ZnCdMgTeSe2 (C2, #5) / r2SCAN meta-GGA / ρ_calc: 4.839 g/cm3 / mean NN distance: 2.574 angstrom / lattice parameter along the a axis: 6.050 angstrom / b: 18.26 angstrom / lattice parameter c: 6.060 angstrom / angle between the a and c axes of the conventional cell: 90.08 °